First-principles data

r²SCAN predicts that ReNi (Pmma) has a theoretical band gap of 0.00 eV.
PBE gives RbZn$_{4}$P$_{3}$ (P4/mmm) a theoretical band gap of 0.17 eV.
r²SCAN predicts that Rb$_{3}$Gd$_{2}$O$_{5}$ (P2/m) has a theoretical band gap of 1.82 eV.
r²SCAN predicts that Cs4BaU3O12 (R-3m) has a theoretical band gap of 2.12 eV.
HSE06 predicts that WO$_{3}$ (P6mm) has a theoretical band gap of 3.69 eV. When WO3 (γ, monoclinic I) is measured, the band gap is 2.6 eV (298 K).
HSE06 predicts that TlTaO$_{3}$ (R3m) has a theoretical band gap of 2.19 eV.
PBE predicts that BaMnSb$_{2}$ (I4/mmm) has a theoretical band gap of 0.00 eV.
HSE06 predicts that RbLiAu$_{2}$Te$_{2}$ (Cmme) has a theoretical band gap of 1.93 eV.
HSE06 gives Hg₂AuTe₂I (C2) a theoretical band gap of 2.22 eV.
HSE06 predicts that Cu2SnBr6 (P-1) has a theoretical band gap of 1.17 eV.
HSE06 gives ThO (Fm$\bar{3}$m) a theoretical band gap of 0.00 eV.
HSE06 gives Cd$_{2}$As$_{3}$I (C2/c) a theoretical band gap of 1.45 eV.